[HISS+SOC] SnPtO4 in Cmmm, (010) surface, 6.6 Å film: theoretical smallest direct gap = 2.141 eV
[DFT-r2SCAN] Ca2Ag2Al3 in C2/m, Zn substituting for Ag, 1 in 12: lattice constant a = 10.60 Å, lattice constant b = 4.468 Å, lattice constant c = 7.003 Å, mean distance from the doped site to its 10 nearest neighbours = 2.970 Å, change in volume per atom = -0.204 %
[DFT-HSE06] BiLaO₂Te(100) surface in I4mm, No. 107, 4.0 Å thick film: electron affinity = 2.50 eV
[DFT-HSE06] CaZnAsH in R-3m, (11-20) surface, 8.2 Å film: theoretical band gap = 2.10 eV
[DFT-r2SCAN] AlTaN₂(112̄0) surface in P3m1, No. 156, 6.2 Å thick film: surface energy = 1.30 J/m²
[optB88-vdW] HfTeSe₄ in C2/m, No. 12: hole mass (harmonic mean over directions) = 0.144 m_e
[rev-vdW-DF2] MgO₂ in Pa3̄, No. 205, sodium-for-magnesium substitution, 1 out of 16: net spin moment of the cell = 0.978 μB, largest spin moment on one atom = 0.060 μB
[DFT-PBEsol] SnRuMnTi(110) surface in F4̄3m, No. 216, 4.3 Å thick film (remark: doubtful): density of states within about 0.2 eV of the Fermi level = 0.896 states/eV per atom, spin polarisation near the Fermi level = -50.54 %, largest spin moment on one atom = 2.880 μB